[r2SCAN] magnesium oxide, Os on the Mg site, charge state 0 (remark: such values missed their lab check, which had only other elements; the frozen core may make Mg's shifts 10 to 20% too large): initial-state chemical shift of the Mg 2p binding energy with respect to the defect-free host, averaged over 9 atoms located 3.0 Å from the center of the defect = 0.06 eV
[RPBE] a single Pd adatom at an A step (with a square microfacet) of Os(0001) (remark: the same calculation in r2SCAN+rVV10 missed its lab check on barriers): activation energy for adatom hopping on the upper terrace = 0.199 eV, activation energy for adatom hopping along the foot of the step = 0.618 eV, downhill hopping barrier across the step, from the upper edge = 0.435 eV, Ehrlich-Schwoebel (ES) barrier, hopping mechanism, as descent saddle minus terrace saddle = -0.011 eV
[r2SCAN+rVV10] fivefold site of CrF3(01-12), reaction Cr* + 3 F* + 2 HCl(g) → Cr vacancy + CrFCl2(g) + 2 HF(g) at a top Cr atom (originally bonded to 5 F), A = 1.27 nm² per surface cell (remark: this method missed its lab check on which materials etch; includes a rearrangement of the surface): overall energy of reaction per atom etched = 6.01 eV
[r2SCAN] amorphous oxide of In and Ga in the atomic ratio 2:1, O atom (bonded to 1 In and 2 Ga; 2.85 Å from the defect) at an O vacancy (charge 0; the missing O was bonded to 3 In and 1 Ga; nearest metals In at 2.0 Å, In at 2.1 Å, In at 2.1 Å, Ga at 2.3 Å and Ga at 4.0 Å) (remark: not checked against measurements; a learned potential made the glass; it may ionize in a larger cell; with the core hole its sign may differ): ΔE_B(O 1s, initial state) with respect to the pristine-film O average = -0.06 eV, initial-state O 1s core-level shift (CLS) from the same atom's binding energy in the pristine structure = 0.27 eV